DFT results

1. Pb3Sn3S2Se4 (space group No. 164), Bi atom occupying a Sn lattice site (site 1 of 2), 1-in-12 replacement: HSE06 theoretical largest eigenvalue gap in the neighborhood of the Fermi level 0.262 eV, theoretical E_LUMO − E_HOMO 0.000 eV
2. CsNa2Bi (space group No. 164), neutral missing Bi atom, cell size N_atoms = 32: r2SCAN+SOC theoretical largest eigenvalue gap in the neighborhood of the Fermi level 0.218 eV, theoretical E_LUMO − E_HOMO 0.000 eV
3. Bi3Sb3Se2Te7 (space group P1), neutral Se interstitial, 30-atom cell: rVV10 theoretical largest eigenvalue gap in the neighborhood of the Fermi level 0.214 eV, theoretical E_LUMO − E_HOMO 0.214 eV
4. AgGaTe2 (space group I-42d), As substituting for Te, 25% As: r²SCAN theoretical largest eigenvalue gap in the neighborhood of the Fermi level 0.605 eV, theoretical E_LUMO − E_HOMO 0.000 eV [measured: undoped AgGaTe2 (chalcopyrite, I-42d): band gap = 1.32 eV (direct)]
5. thallium pentaphosphide (TlP5) (space group No. 26), Si atom occupying a P lattice site (site 4 of 8), 1-in-20 replacement: DD-RSH-CAM theoretical largest eigenvalue gap in the neighborhood of the Fermi level 0.413 eV, theoretical E_LUMO − E_HOMO 0.000 eV
6. CdZn5Te6 (space group No. 156), neutral missing Zn atom (site 5 of 5), cell size N_atoms = 36: HSE06 (remark: doubtful: the run may have ended in a false, metastable or unconverged electronic or spin state) theoretical largest eigenvalue gap in the neighborhood of the Fermi level 1.586 eV
7. InGa3Al2As6 (space group No. 1): HSE06 theoretical largest eigenvalue gap in the neighborhood of the Fermi level 1.254 eV, theoretical E_LUMO − E_HOMO 1.254 eV
8. Fr2ScTlBr6 (space group No. 225), neutral Sc antisite on the Br site, cell size N_atoms = 30: PBEsol theoretical largest eigenvalue gap in the neighborhood of the Fermi level 2.083 eV, theoretical E_LUMO − E_HOMO 0.000 eV